1. Ti3MoAl8 intermetallic (No. 38), neutral vacant titanium site (site 3 of 3), 36-atom cell: DFT-r2SCAN mean radial displacement of the defect's first coordination shell (positive outward) -0.036 angstrom, largest displacement magnitude among host-lattice atoms 0.080 angstrom
2. TiTaRu2 (P4/mmm), neutral Ta-on-Ru antisite, 32-atom cell: DFT-PBE mean radial displacement of the defect's first coordination shell (positive outward) 0.018 angstrom, largest displacement magnitude among host-lattice atoms 0.045 angstrom
3. TaWSe3Te (P3m1), neutral Te vacancy, 24-atom cell: rVV10 mean radial displacement of the defect's first coordination shell (positive outward) -0.156 angstrom, largest displacement magnitude among host-lattice atoms 0.188 angstrom
4. ordered YNi4Ga0.5Al0.5 (No. 65), neutral antisite aluminum on the yttrium sublattice, 36-atom cell: DFT-PBEsol mean radial displacement of the defect's first coordination shell (positive outward) -0.058 angstrom, largest displacement magnitude among host-lattice atoms 0.240 angstrom
5. tetragonal yttrium oxychloride (No. 129), neutral vacant oxygen site, 24-atom cell: DFT-PBE mean radial displacement of the defect's first coordination shell (positive outward) 0.028 angstrom, largest displacement magnitude among host-lattice atoms 0.040 angstrom
6. ordered W0.25Mo0.75S2 (No. 25), neutral vacant sulfur site (site 1 of 4), 24-atom cell: PBE+D3(BJ) mean radial displacement of the defect's first coordination shell (positive outward) -0.031 angstrom, largest displacement magnitude among host-lattice atoms 0.040 angstrom
7. Al3AsIn3Sb5 (No. 25), neutral antisite antimony on the indium sublattice (site 3 of 3), 24-atom cell: DFT-r2SCAN mean radial displacement of the defect's first coordination shell (positive outward) 0.140 angstrom, largest displacement magnitude among host-lattice atoms 0.179 angstrom
8. MoSeTe (No. 187), neutral vacant molybdenum site (next to 6 Te), 24-atom cell: PBE+D3(BJ) mean radial displacement of the defect's first coordination shell (positive outward) -0.107 angstrom, largest displacement magnitude among host-lattice atoms 0.108 angstrom
9. cobalt palladium telluride CoPdTe4 (No. 10), neutral vacant tellurium site (next to 2 Co and 1 Pd), under -1.6% of biaxial strain in the (001) plane ({10-10} on the underlying hexagonal axes), 24-atom cell: DFT (LDA) mean radial displacement of the defect's first coordination shell (positive outward) 0.087 angstrom, largest displacement magnitude among host-lattice atoms 0.110 angstrom
10. TiReSi (P-62m), neutral Ti vacancy, 27-atom cell: DFT-r2SCAN mean radial displacement of the defect's first coordination shell (positive outward) -0.041 angstrom, largest displacement magnitude among host-lattice atoms 0.150 angstrom
11. rhombohedral Sb2Se3 (R-3m), neutral Se vacancy (3-fold site), 35-atom cell: PBE+D3(BJ) mean radial displacement of the defect's first coordination shell (positive outward) -0.136 angstrom, largest displacement magnitude among host-lattice atoms 0.158 angstrom
12. ordered Ge1.5Si1.5N4 (No. 146), neutral vacant nitrogen site (next to 2 Ge and 1 Si), 28-atom cell: DFT-PBEsol mean radial displacement of the defect's first coordination shell (positive outward) -0.101 angstrom, largest displacement magnitude among host-lattice atoms 0.282 angstrom
13. KFeCl4 (P21/c), neutral Cl vacancy (site 2 of 4), 24-atom cell: DFT-r2SCAN mean radial displacement of the defect's first coordination shell (positive outward) 1.452 angstrom, largest displacement magnitude among host-lattice atoms 1.464 angstrom
14. As3Ga5N2 (No. 8), neutral vacant gallium site (next to 4 As), 30-atom cell: DFT-r2SCAN mean radial displacement of the defect's first coordination shell (positive outward) -0.349 angstrom, largest displacement magnitude among host-lattice atoms 0.411 angstrom
15. ordered Hf0.5Ti0.5SiO4 (No. 119), neutral antisite titanium on the silicon sublattice (site 2 of 2), 36-atom cell: DFT-PBE mean radial displacement of the defect's first coordination shell (positive outward) 0.136 angstrom, largest displacement magnitude among host-lattice atoms 0.155 angstrom
16. ordered Ge0.875Sn0.125 (No. 156), neutral antisite germanium on the tin sublattice, under +3% of biaxial strain in the (0001) plane, 32-atom cell: DFT-PBE mean radial displacement of the defect's first coordination shell (positive outward) -0.114 angstrom, largest displacement magnitude among host-lattice atoms 0.128 angstrom